Calculated properties

Q: What does r2SCAN on r2SCAN+rVV10 geometries give for a surface Al atom (bonded to 3 O, and to Br of the adsorbate; 0.2 Å above the adsorbate-free surface's top heavy atom) beside intact adsorbed Br2 on pristine α-Al₂O₃(0001) (adsorbate coverage of 0.73 per nm²)?
A: The Al Bader charge (ground state) is 2.45 e and the Bader charge of Al with the core hole (hole charge included) is 2.83 e.